Task: estimate the RPBE result for a single tantalum adatom on copper (110) subjected to 1.5% in-plane biaxial compression (remark: not checked against measurements; the adatom is metastable, as it's lower once it enters or rearranges the surface; it may sink or react before it hops; the adatom is partly embedded, or the surface buckles under it).
Answer: hopping diffusion barrier in the easiest direction 0.230 eV, hopping diffusion barrier in the second easiest direction 2.263 eV and barrier for exchange with a surface atom 0.033 eV

Task: estimate the r2SCAN+rVV10 result for a free-standing rutile (P42/mnm) TiO2(110) slab with 6 cation layers (2×1 cell with bare faces: 1 Zn substituted for Ti, 1 V_O, 38 Å² cell, dopant layer = 2nd cation layer from the surface) (remark: not checked against measurements).
Answer: mean change on doping in the bond vectors of cation layer 1 (counted from the face near the dopants) 0.11 Å, mean change on doping in the bond vectors of cation layer 2 (counted from the face near the dopants) 0.51 Å, mean change on doping in the bond vectors of cation layer 3 (counted from the face near the dopants) 0.05 Å, mean change on doping in the bond vectors of cation layer 4 (counted from the face near the dopants) 0.02 Å, mean change on doping in the bond vectors of cation layer 5 (counted from the face near the dopants) 0.00 Å and mean change on doping in the bond vectors of cation layer 6 (counted from the face near the dopants) 0.00 Å

Q: What does r2SCAN+rVV10//rev-vdW-DF2 give for the reaction RuCl2(CO)3* → RuCl2(CO)2* + CO* on Ru/Si-terminated CsCl-type RuSi(110) precovered with 4.1 I per nm² (0.97 nm² cell) (remark: the same calculation in rev-vdW-DF2 missed its lab check on clean surfaces' barriers)?
A: The activation barrier from the adsorbed reactant is 1.73 eV and the energy of the transition state relative to the gas-phase reactant is -0.23 eV.

Q: What does r2SCAN on HSE06 geometries give for Cu on Zn's site next to Si on Zn's site in wurtzite ZnO [P63mc] (charge +2, spin 1/2, about C1 symmetry, nucleus: O with 1 Cu at 1.89 Å and 3 Zn at 1.96 to 2.01 Å, 1.89 Å from the atom with the most spin) (remark: in a test radical the isotropic part was over 25% off the all-electron value)?
A: The isotropic ¹⁷O hyperfine coupling a is -42.3 MHz and the axial ¹⁷O hyperfine coupling b (A∥ = a + 2b) is -21.4 MHz.

Q: What does r2SCAN give for La2O3 [P-3m1] (A-type structure, in tension along [2-1-10], other stresses relaxed)?
A: The volume change (at 1% tensile strain) is 0.2 %, the volume change (at 2.5% tensile strain) is 0.5 % and the volume change (at 5% tensile strain) is 1.2 %.

Task: estimate the ωB97M-V/C-PCM//B3LYP-D4 result for the aqueous cleavage of the Si-N bond of Si(OPO(OH)2)(OH)2-NHSiH3 (a cluster model of nitride in phosphoric acid) by H3PO4 with H3O⁺ (3 extra explicit H2O, [preassociated etchant] = 1 M, associative mechanism) (remark: this method missed its lab check; ωB97M-V's Si-N barriers are far below those from measured etch rates).
Answer: Gibbs energy barrier at 25 °C (largest rise from the reactants or any minimum reached first) 38.3 kJ/mol and log10 of the Eyring rate per bond in s⁻¹ (25 °C, 1 mol/L of preassociated etchant) 6.1

Task: estimate the r2SCAN + T-matrix and Boltzmann transport result for Pt on Ga's site in ZnInGaO4 [R3m] (ordered model, charge -1, Pt relaxed off the site, no free-carrier scattering, 1e20 defects/cm³) (remark: this method missed its lab check on dopants that give free carriers; the defect's scattering is probably a little low; the real, disordered material conducts heat much less well).
Answer: mean phonon-defect scattering rate (0.5 THz) 0.058 ns⁻¹, mean phonon-defect scattering rate (1 THz) 1.2 ns⁻¹, mean phonon-defect scattering rate (1.5 THz) 9.2 ns⁻¹, mean phonon-defect scattering rate (2 THz) 63 ns⁻¹, mean phonon-defect scattering rate (3 THz) 81 ns⁻¹ and mean phonon-defect scattering rate (4 THz) 91 ns⁻¹

Q: What does PBEsol give for perovskite CaTiO3 with 1 K for Ca and 1 Nb for Ti in 8 formula units (one quasi-random cell, stress-free, space group P1, pseudocubic axes a ≤ b ≤ c, single domain at 0 K and fixed strain) (remark: the same calculation in r2SCAN+rVV10 missed its lab check; the perovskite cell's tilts and polarity may come from its cation order; the cell is polar, so this may be a frozen ferroelectric's response; r2SCAN+rVV10 overestimates undoped CaTiO3's permittivity)?
A: The mean static permittivity is 171, the static permittivity along a is 235, the static permittivity along b is 187 and the static permittivity along c is 92.8.

Q: What does HSE06 on r2SCAN geometries give for an O atom (bonded to 2 In and 2 Zn; 2.43 Å from the defect) at an O vacancy holding one H (charge -1; as H on metal; the missing O was bonded to 3 In and 1 Zn; nearest metals In at 2.0 Å, In at 2.0 Å, Zn at 2.3 Å, In at 2.7 Å and Zn at 3.2 Å) in amorphous In-Ga-Zn-O (In:Ga:Zn = 4:2:3) (remark: such values missed their lab check; a learned potential made the glass; it may ionize in a larger cell; metals trap two of the electrons, and in HSE06 such forms are almost never as stable as charge +1)?
A: The quadrupole coupling C_Q of ¹⁷O is 3.85 MHz.

Task: estimate the PBEsol on HSE06 geometries result for a Ti substitutional on Si paired with a F substitutional on C in 4H-SiC (4H polytype, charge 0, spin 1/2, on the hexagonal site of Si and the quasi-cubic site of C, about Cs symmetry, nucleus: Ti with 3 C at 1.99 to 2.08 Å and 1 F at 2.02 Å, part of the defect and with the most spin) (remark: transition-metal guests' couplings missed their lab check; much of the isotropic part may be the PAW potential's error; the orbital term is left out, and may be large).
Answer: isotropic ⁴⁷Ti hyperfine coupling a 9.06 MHz

Task: estimate the r2SCAN result for the hexagonal indium phosphide InP(10-10) surface [P6_3mc] (wurtzite-type, 18.0 Å slab after structural relaxation in the 1×1 in-plane cell, cut through the 2.41 Å gap between atomic planes, In and P in the outermost layer of each face) (remark: may be a surface state).
Answer: depth of the highest filled level below the vacuum level 5.34 eV

Task: estimate the rev-vdW-DF2//r2SCAN+rVV10 result for HBr-adsorbed hydroxylated m-ZrO2 (001) surface, 7.5 bridging OH groups/nm² (molecular adsorption, coverage 0.93 nm⁻²) (remark: not checked against measurements; at best metastable, as a reacted form is lower in r2SCAN+rVV10).
Answer: adsorption energy (negative if bound) -0.35 eV